Simulation summary

crystal & space group & system & theory & remark & ω_max(Γ) [cm-1] \\
\hline
magnesium zinc oxide Mg3ZnO4 & Pm-3m & 20 GPa & GGA-PBEsol & without LO-TO splitting & 596 \\
intermetallic RuIr2Co2 & I4/mmm & - & MACE-MPA-0 (machine-learned potential) & without LO-TO splitting & 218 \\
B2NAs & P-4m2 & under biaxial strain of -0.5% in the (110) plane & GGA-PBEsol & without LO-TO splitting & 841 \\
potassium bismuth niobium oxide K2BiNbO6 & Fm-3m & - & GGA-PBE & without LO-TO splitting & 710 \\
hafnium tantalum carbide HfTaC2 & P4/mmm & - & GGA-PBE & without LO-TO splitting & 630 \\
PbZnS2 & P-4m2 & - & PET-OMat-S (machine-learned potential) & without LO-TO splitting & 267 \\
hafnium titanium nitride HfTiN2 & P4/mmm & ε_[110] = +0.8%, uniaxial & PET-OMat-S (machine-learned potential) & without LO-TO splitting & 540 \\
hafnium tantalum carbide HfTa5C6 & C2/m & - & SevenNet-0 (machine-learned potential) & without LO-TO splitting & 635 \\